formula; space group; case; theory; result
CuPtF6; P-1; -; PBEsol+DMFT; "largest paramagnetic-state d-shell local moment at long times 0.960 μ_B; highest instantaneous on-site magnetic moment of the d electrons 0.990 μ_B"
L12 TiIr3; Pm-3m; Cr atom occupying a Ti lattice site, 1/8 substitution; r2SCAN; "unit cell dimension a 3.843 Å; average of the 12 shortest interatomic distances from the doping site 2.678 Å; lattice volume change on a per-atom basis -0.628 %"
(11-20)-oriented Al5P2As2Sb surface; R3m; 6.0 Å thick; TASK; VBM depth below vacuum 5.34 eV
(001)-oriented FeAl5 surface; Pmma; 6.9 Å thick; HSE06; N(E) within ~0.2 eV of EF 0.343 states/eV per atom